Calculated properties

formula & symmetry & method & remark & result \\
\hline
C17H14Cu2I2NP & P-1 & r2SCAN+rVV10 & - & bulk over shear modulus 2.55; longitudinal sound speed 2.55 km/s; transverse sound speed 1.29 km/s; mean sound speed 1.45 km/s; Debye temperature 188 K; minimum lattice thermal conductivity 0.54 W/(m K) \\
RhIrPt2 & P4mm & DFT-r2SCAN & metallic, and in good metals electrons carry most of the heat & bulk over shear modulus 2.43; longitudinal sound speed 4.86 km/s; transverse sound speed 2.50 km/s; mean sound speed 2.80 km/s; Debye temperature 341 K; minimum lattice thermal conductivity 0.92 W/(m K) \\
YbPtZn & Pnma & DFT-r2SCAN & - & volume 19 Å³ per atom \\
Pr5Ru19P12 & P-62m & DFT-r2SCAN & - & volume 15 Å³ per atom \\